DFT results

| Formula | Space group | Case | Functional | Result |
|---|---|---|---|---|
| Be2GeSiN4 | I-4, tetragonal | point defect Fe_Ge | r2SCAN, against HSE06's band edges | donor ionization energy ΔE_D from the conduction band edge 3.26 eV; acceptor level position above E_v 1.91 eV; ionization energy of the deepest defect level, measured from the nearer band edge 1.91 eV |
| cinnabar (HgS) | - | point defect Au_Hg | r2SCAN+rVV10, against HSE06's band edges | donor ionization energy ΔE_D from the conduction band edge 1.62 eV; acceptor level position above E_v 0.76 eV; ionization energy of the deepest defect level, measured from the nearer band edge 0.76 eV |
| chalcopyrite ZnGeSb2 | I-42d, tetragonal | point defect H_i | r2SCAN, against HSE06's band edges | donor ionization energy ΔE_D from the conduction band edge 0.17 eV; ionization energy of the deepest defect level, measured from the nearer band edge 0.17 eV; acceptor level position above E_v 0.34 eV; formation energy of H_i⁺ at the VBM 1.57 eV |
| AlCa3Na3P4 | P6_3mc, hexagonal | point defect Fe_Al | r2SCAN, against HSE06's band edges | donor ionization energy ΔE_D from the conduction band edge 1.65 eV; acceptor level position above E_v 1.60 eV; ionization energy of the deepest defect level, measured from the nearer band edge 0.31 eV |
| rock-salt MgS | - | point defect As_S | r2SCAN, against HSE06's band edges | donor ionization energy ΔE_D from the conduction band edge 2.84 eV; acceptor level position above E_v 1.47 eV; ionization energy of the deepest defect level, measured from the nearer band edge 1.47 eV; photon energy ħω_max at the maximum of the defect emission band 1.67 eV; classical energy barrier to non-radiative capture at the defect 1.05 eV |
| Sn3Ti2O10 | Cmm2, orthorhombic | point defect Zn_Sn | r2SCAN, against HSE06's band edges | donor ionization energy ΔE_D from the conduction band edge 2.98 eV; acceptor level position above E_v 0.62 eV; ionization energy of the deepest defect level, measured from the nearer band edge 0.62 eV |
| SrZn2O3 | Pmn21 | Mn on Zn's site | r2SCAN, against HSE06's band edges | donor ionization energy ΔE_D from the conduction band edge 1.38 eV; ionization energy of the deepest defect level, measured from the nearer band edge 1.39 eV |
| β-CdP2 | P43212 | Si on P's site | r2SCAN, against HSE06's band edges | donor ionization energy ΔE_D from the conduction band edge 1.87 eV; ionization energy of the deepest defect level, measured from the nearer band edge 0.73 eV; acceptor level position above E_v 0.73 eV; classical energy barrier to non-radiative capture at the defect 2.52 eV; acceptor PL peak energy 1.25 eV |